Task: estimate the r2SCAN-L result for PbZnCu2Se4 (I-4) (at 4 gigapascals).
Answer: density of states within about 0.2 eV of the Fermi level 0.246 states/eV per atom

Task: estimate the rMS-RPBEl result for CuCaO2 (P4/mmm) (uniaxial [110] strain of +0.75%).
Answer: density of states within about 0.2 eV of the Fermi level 0.177 states/eV per atom, mean Fermi velocity 6.780 10⁵ m/s, energy relative to the unstrained cell 0.446 meV/atom and uniaxial stress, positive in tension 2.118 GPa

Q: What does DFT-r2SCAN give for Mg3CuS3Se (Cm) (on the lattice of Mg3CdS3Se)?
A: The density of states within about 0.2 eV of the Fermi level is 0.611 states/eV per atom.

Q: What does AM05 give for Ta2Nb2AsN3 (Pmm2)?
A: The density of states within about 0.2 eV of the Fermi level is 0.110 states/eV per atom.

Q: What does DFT-r2SCAN give for Sc2SiGe (Amm2)?
A: The density of states within about 0.2 eV of the Fermi level is 0.467 states/eV per atom and the mean Fermi velocity is 4.739 10⁵ m/s.

Q: What does DFT-r2SCAN give for SrMg2InSn (I4mm)?
A: The density of states within about 0.2 eV of the Fermi level is 0.234 states/eV per atom, the Drude plasma energy (mean over directions) is 4.017 eV, the Drude plasma energy (in the basal plane) is 4.540 eV, the Drude plasma energy (along c) is 2.679 eV, the resistivity times mean free path, ρλ (mean over directions) is 26.76 10⁻¹⁶ Ω m² and the resistivity times mean free path, ρλ (in the basal plane) is 21.11 10⁻¹⁶ Ω m².

Task: estimate the optB88-vdW result for V2TaC2 (R-3m) (at the lattice parameters of HfV2C2).
Answer: density of states within about 0.2 eV of the Fermi level 0.587 states/eV per atom

Q: What does DFT-HSE06 give for IrRu3 (P63/mmc)?
A: The density of states within about 0.2 eV of the Fermi level is 0.677 states/eV per atom.

Task: estimate the AM05 result for Hg5Pt (Cmmm).
Answer: density of states within about 0.2 eV of the Fermi level 0.425 states/eV per atom

Task: estimate the rev-vdW-DF2 result for Al3Pt2 (I4/mmm) (at the lattice parameters of Co2Al3).
Answer: density of states within about 0.2 eV of the Fermi level 0.204 states/eV per atom

Q: What does r2SCAN+D3(BJ) give for CaO4 (P2/m)?
A: The density of states within about 0.2 eV of the Fermi level is 0.869 states/eV per atom, the shear modulus (Hill average) is 22.61 GPa, the Young's modulus (Hill average) is 59.06 GPa, the Poisson's ratio (Hill average) is 0.306, the longitudinal speed of sound in a polycrystal is 5.408 km/s and the transverse speed of sound in a polycrystal is 2.859 km/s.

As measured, NiNb (amorphous) has a Young's modulus of 130 GPa.
Task: estimate the DFT-PBEsol result for NiNb (P4/mmm).
Answer: density of states within about 0.2 eV of the Fermi level 0.914 states/eV per atom, mean Fermi velocity 4.499 10⁵ m/s, shear modulus (Hill average) 55.01 GPa, Young's modulus (Hill average) 151.8 GPa, elastic constant C11 321.9 GPa and elastic constant C12 142.2 GPa

Task: estimate the DFT-HSE06 result for RuNi2Cu (P-6m2) (-2.25% uniaxial strain along [1-100]).
Answer: density of states within about 0.2 eV of the Fermi level 0.628 states/eV per atom and mean Fermi velocity 5.006 10⁵ m/s

Q: What does DFT-r2SCAN give for Cd4SnSe4Te (R3m)?
A: The density of states within about 0.2 eV of the Fermi level is 0.126 states/eV per atom.

Q: What does LAK give for AgPdLu2 (P4/mmm) (uniaxial [110] strain of +1%) (remark: doubtful)?
A: The density of states within about 0.2 eV of the Fermi level is 0.521 states/eV per atom and the mean Fermi velocity is 7.174 10⁵ m/s.

Q: What does vdW-DF-cx give for AgPdSrBa (Amm2) ((001)-plane biaxial strain: +2%, cell clamped out of plane)?
A: The density of states within about 0.2 eV of the Fermi level is 0.512 states/eV per atom, the mean Fermi velocity is 5.003 10⁵ m/s, the energy relative to the unstrained cell is 6.239 meV/atom and the mean in-plane stress, positive in tension is 1.597 GPa.